First-principles data

| Compound | Symmetry | Theory | Calculated VBM–CBM gap [eV] |
|---|---|---|---|
| K3Bi3PuS8 | R-3m | HSE06 hybrid DFT | 1.9 |
| MnCoO$_4$ | P2/m, no. 10 | HSE06 hybrid DFT | 2.4 |